Simulation summary

LDA run on SnTe2 (space group Pa-3), (001) surface, 3.7 Å film (remark: doubtful: it includes the strain energy of another functional's geometry) finished: surface energy per unit area = 0.4 J m⁻²
rev-vdW-DF2 run on W2SSeTe2 (space group P3m1), neutral H interstitial, 24-atom cell, from the pure elements finished: ΔE_f = 0.8 eV
r2SCAN run on KSrCO3F (space group P-6m2), (11-20) surface, 5.2 Å thin film finished: mean NN distance = 1.826 Å, z_max − z_min of the slab's atomic positions = 4.589 Å, minimum nearest-neighbour distance = 1.261 Å
PET-OMAD-S (machine-learned potential) run on zircon (ZrSiO4), (110) surface, 9.4 Å thin film finished: surface energy per unit area = 1.3 J m⁻²
PBE+D3 run on rock-salt BaSe, (001) surface, 16.7 Å thin film finished: valence band maximum below the vacuum level = 4.2 eV [experiment: BaSe (cubic, Fm-3m): ionisation energy 4.7 eV (298 K, photoelectric threshold)]
HSE06@PBE run on Na2TaNbO6 (space group C2) finished: computed band gap E_g = 5.8 eV
RPBE run on Pb3Si2C (space group I-4m2), (100) surface, 6.2 Å thin film (remark: doubtful: it includes the strain energy of another functional's geometry) finished: surface energy per unit area = 0.1 J m⁻²
PBEsol run on LuOs2Si2 (space group I4/mmm), (100) surface, 4.1 Å thin film finished: surface energy per unit area = 2.6 J m⁻²
PBEsol run on TiSi (space group Cmmm), (010) surface, 12.7 Å thin film (remark: doubtful: it includes the strain energy of another functional's geometry) finished: surface energy per unit area = 1.4 J m⁻²
PBE run on Ba3SrF4Cl4 (space group I4mm) finished: volume per atom = 23 Å³ per atom
r²SCAN+D3(BJ) run on Ga2SeS (space group R3m), 2D sheet, 2 layers thick (remark: doubtful) finished: valence band maximum below the vacuum level = 5.7 eV
rev-vdW-DF2 run on WMoN2 (space group P3m1), neutral Mo vacancy, 36-atom cell, from the pure elements (remark: doubtful: it includes the strain energy of another functional's geometry) finished: ΔE_f = 2.0 eV
r2SCAN run on In2GaB3Al2P8 (space group Pm) finished: directionally averaged hole effective mass (harmonic mean) = 0.289 mₑ, formation energy referenced to the Amm2 phases of InGa2AlP4 and InB2AlP4 = 26.86 meV atom⁻¹
HSE06 run on wurtzite ZnSe, Sb_Se, +0.75% biaxial strain in the (0001) plane, 1/18 doping (remark: doubtful) finished: computed largest spacing between adjacent energy levels near the Fermi level = 1.463 eV, net spin magnetisation per cell = 1 μ_B, largest on-site spin moment = 0.247 μ_B [experiment: undoped ZnSe (wurtzite, P63mc): band gap 2.8 eV]
LDA run on TaNbN (space group P4/nmm), (100) surface, 4.7 Å film finished: WF = 3.6 eV
revTPSS run on HgTe, film with its surfaces parallel to the (110) planes, thickness ≈ 12 Å, Se substituted for the outermost Te finished: valence band maximum below the vacuum level = 5.1 eV